We ran HSE06 on r2SCAN geometries on an In atom (neighbours O at 2.02, 2.07, 2.08 and 2.18 Å; nearest metal Ga at 2.98 Å; 1.85 Å from the defect) at an O vacancy with one H 4.1 Å away (charge 0; as H on metal; the missing O was bonded to 2 In, 1 Ga and 1 Zn; the metals nearest to the vacant site are In at 1.9 Å, In at 2.1 Å, Zn at 2.2 Å, Ga at 3.3 Å and Ga at 3.4 Å) in amorphous InGaZnO4 (remark: not checked against measurements; a learned potential made the glass; it may ionize in a larger cell; this method's Ga and In couplings were 30 to 70% too small in two measured radicals; the isotropic part lacks core polarization; this form is never the stable one in HSE06) and found that its ¹¹⁵In hyperfine tensor average (A$_{xx}$ + A$_{yy}$ + A$_{zz}$)/3 is 402 MHz, its ¹¹⁵In HFCC (smallest-magnitude principal component) is 373 MHz, its intermediate-magnitude principal value of the ¹¹⁵In hyperfine tensor is 377 MHz and its ¹¹⁵In hyperfine interaction along the principal axis of strongest coupling is 455 MHz.
We ran HSE06 on r2SCAN geometries on an In atom (neighbours O at 2.06, 2.16, 2.21, 2.29, 2.35, 2.40 and 2.48 Å; nearest metal Zn at 2.88 Å; 4.09 Å from the defect) at an O vacancy holding one H (charge 0; as H on metal; the missing O was bonded to 4 In; nearest metals In at 2.1 Å, In at 2.1 Å, In at 2.1 Å, In at 2.6 Å and In at 2.9 Å) in non-crystalline In–Ga–Zn oxide with [In]:[Ga]:[Zn] = 3:2:1 (remark: not checked against measurements; a learned potential made the glass; it may ionize in a larger cell; this method's Ga and In couplings were 30 to 70% too small in two measured radicals; the isotropic part lacks core polarization; this form is never the stable one in HSE06) and found that its ¹¹⁵In hyperfine tensor average (A$_{xx}$ + A$_{yy}$ + A$_{zz}$)/3 is 119 MHz, its ¹¹⁵In HFCC (smallest-magnitude principal component) is 116 MHz, its intermediate-magnitude principal value of the ¹¹⁵In hyperfine tensor is 116 MHz and its ¹¹⁵In hyperfine interaction along the principal axis of strongest coupling is 125 MHz.